With PBE, we obtain for Ta3NbV2AsP5 (space group Cm) (remark: doubtful: it includes the strain energy of another functional's geometry) an energy of mixing from Ta3Nb3AsP5 and Ta3V3AsP5 in the Cm structure of 10.82 meV/atom.
Calculations on a nanosheet of ordered In$_{0.5}$Ga$_{0.5}$S with MS2 yield an ionization energy of 6.57 eV.
With PBEsol, we obtain for the (110) surface of Heusler MnCo2Si (space group Fm-3m) (3.9 Å film) a work function of 4.75 eV.
With PBE, we obtain for the (0001) surface of α-Zr (space group P63/mmc) (5.2 Å film) a density of states within about 0.2 eV of the Fermi level of 1.737 states/eV per atom.
Calculations on the (11-20) surface of InAlZnO4 (space group R3m) (4.9 Å film) with r2SCAN yield an ionization energy of 5.86 eV.
With rev-vdW-DF2, we obtain for a (110)-oriented film of intermetallic ScAg (thickness: approx. 10 Å) a density of states within about 0.2 eV of the Fermi level of 1.105 states/eV per atom.
Calculations on hexagonal strontium copper phosphide SrCuP (11$\bar{2}$0) (space group P6$_3$/mmc) (4.1-Å-thick slab) with PBE yield an electron affinity of 2.46 eV.
With PBE0@PBE, we obtain for the (001) surface of rutile GeO2 (space group P42/mnm) (4.3 Å film) an electron affinity of 5.67 eV.